First-principles data

ZrSe3 (P21/m, No. 11), (10-1) surface plane, outermost layer a half layer of Se, subsurface Zr, a half layer of Se and Se / r2SCAN+rVV10 / surface energy 0.41 J/m²
La3Ga4Al2 (C2/m), (001) surface, ending in Ga over La / r2SCAN / surface energy 1.01 J/m²
Zr6ON2 (Pnnm, No. 58), (112) surface plane, outermost layer Zr, subsurface Zr and N / r2SCAN / surface energy 1.88 J/m²
RuB2-type OsB2, (010) surface plane, outermost layer a half layer of Os, subsurface B / r2SCAN / surface energy 3.77 J/m²